Within DFT (r2SCAN), non-crystalline silicon magnesium yttrium oxide (Si0.7Mg0.25Y0.05O1.725) (remark: a learned potential made the glass) is found to have a calculated gap with tail states of 4.398 eV.

non-crystalline hafnium lanthanum silicon oxide (Hf0.56La0.35Si0.09O1.825) was studied in r2SCAN+rVV10 (remark: a learned potential made the glass), where its Cahill-Pohl minimum thermal conductivity at 300 K equals 0.80 W/(m K), its Cahill-Pohl minimum thermal conductivity at high temperature equals 0.87 W/(m K), its longitudinal speed of sound equals 4.50 km/s and its transverse speed of sound equals 2.26 km/s.

Within r2SCAN+rVV10, amorphous Zn74Sn26 oxide (remark: a learned potential made the glass) is found to have a density of 6.03 g/cm³.

non-crystalline germanium tantalum oxide (Ge0.5Ta0.5O2.25) was studied in r2SCAN+rVV10 (remark: a learned potential made the glass), where its harmonic heat capacity (100 K) equals 0.155 J/(g K), its harmonic heat capacity (150 K) equals 0.226 J/(g K), its harmonic heat capacity (200 K) equals 0.282 J/(g K), its harmonic heat capacity (250 K) equals 0.325 J/(g K), its harmonic heat capacity (300 K) equals 0.358 J/(g K) and its harmonic heat capacity (400 K) equals 0.403 J/(g K).

Within r2SCAN with HSE06's shift, non-crystalline LaAlHfON (23.1 at.% La, 11.1 at.% Al, 7 at.% Hf, 45.2 at.% O and 13.5 at.% N) (remark: a learned potential made the glass) is found to have a calculated Tauc gap of 3.857 eV and a refractive index at 633 nm of 2.117.

non-crystalline silicon lithium yttrium oxide (Si0.68Li0.21Y0.11O1.63) was studied in r2SCAN+rVV10 (remark: a learned potential made the glass; this method failed its lab check; its conductivities tend to be low), where its Allen-Feldman thermal conductivity (600 K) equals 1.04 W/(m K).

Within r2SCAN+rVV10, non-crystalline tin gallium zinc oxide (Sn0.71Ga0.16Zn0.13O1.79) (remark: a learned potential made the glass) is found to have a harmonic heat capacity (100 K) of 0.167 J/(g K), a harmonic heat capacity (150 K) of 0.249 J/(g K), a harmonic heat capacity (200 K) of 0.313 J/(g K), a harmonic heat capacity (250 K) of 0.361 J/(g K), a harmonic heat capacity (300 K) of 0.396 J/(g K) and a harmonic heat capacity (400 K) of 0.442 J/(g K).

amorphous Ta68Nb18Al14 oxide was studied in r2SCAN+rVV10 (remark: a learned potential made the glass), where its mean Born charge (Al) equals 3.38 e, its mean Born charge (Nb) equals 5.96 e, its mean Born charge (O) equals -2.45 e and its mean Born charge (Ta) equals 6.18 e.

Within r2SCAN+rVV10, non-crystalline zinc germanium tungsten oxide (Zn0.6Ge0.2W0.2O1.6) (remark: a learned potential made the glass; this method failed its lab check; its conductivities tend to be low) is found to have a Allen-Feldman thermal conductivity (100 K) of 0.391 W/(m K), a Allen-Feldman thermal conductivity (150 K) of 0.494 W/(m K), a Allen-Feldman thermal conductivity (200 K) of 0.558 W/(m K), a Allen-Feldman thermal conductivity (250 K) of 0.602 W/(m K), a Allen-Feldman thermal conductivity (400 K) of 0.673 W/(m K) and a Allen-Feldman thermal conductivity (500 K) of 0.696 W/(m K).

Within r2SCAN+rVV10, non-crystalline Si0.775N0.225:H (29 at.% H, mass density 1.936 g cm⁻³) (remark: a learned potential made the glass) is found to have a Young's modulus of 66.204 GPa, a mean bond length of 2.132 Å, a formation energy of -0.152 eV/atom and a pressure of -0.744 GPa.

non-crystalline indium aluminum silicon tin oxide (In0.68Al0.2Si0.06Sn0.06O1.56) was studied in r2SCAN+rVV10 (remark: a learned potential made the glass), where its electronic dielectric constant equals 3.94 and its static dielectric constant equals 14.2.

Within r2SCAN+rVV10, non-crystalline Se-Te-Si (26 at.% Te and 24 at.% Si, balance Se) (remark: a learned potential made the glass) is found to have a harmonic heat capacity (500 K) of 0.303 J/(g K) and a harmonic heat capacity (600 K) of 0.306 J/(g K).